## BaMgZn₂Si₂ (space group P3̄m1, no. 164)
r²SCAN results
plasma frequency: 2.35 eV
rms Fermi velocity: 5.18 ×10⁵ m/s
resistivity times mean free path: 50.4 ×10⁻¹⁶ Ω m²
lowest plasma frequency: 2.13 eV
highest plasma frequency: 2.46 eV
resistivity times mean free path along best axis: 45.2 ×10⁻¹⁶ Ω m²

## Ca₃Au₉Zn₂ (space group Immm, no. 71)
r²SCAN results
mean Bader basin volume (Ca): 13.8 Å³
mean Bader basin volume (Au): 24.4 Å³
mean Bader basin volume (Zn): 13.6 Å³

## Rb₆AuBr₃Cl₂ (space group C2/m, no. 12)
r2SCAN+rVV10 results
energy of formation: -1.8 eV per atom

## SrMg2(AsO4)2 (space group P-1)
r²SCAN results
bulk modulus: 67 GPa

## La₆AgTe₈ (space group R3̄, no. 148)
r2SCAN+rVV10 results
energy of formation: -1.6 eV per atom

## Au₂TiAl (space group Fm3̄m, no. 225)
r²SCAN results
energy of formation: -0.5 eV per atom

## LiFeSe4O10 (space group Pnc2)
r2SCAN+U results
volume: 13 Å³ per atom

## CsYCdS₃ (space group Cmcm, no. 63)
r2SCAN+rVV10 results
volume: 28 Å³ per atom